Calculated properties

PBE0-D3(BJ)//ωB97X-D3(BJ) run on electron-impact fragmentation of YOBr gas into the cation YBr⁺ and the atomic anion O⁻ (remark: not checked against measurements) finished: thermodynamic threshold energy at 0 K = 11.70 eV